| crystal | space group | theory | remark | calculated band gap [eV] |
|---|---|---|---|---|
| IrSm₃O₇ | Pm, no. 6 | DFT-r2SCAN | 4f levels left out | 0.34 |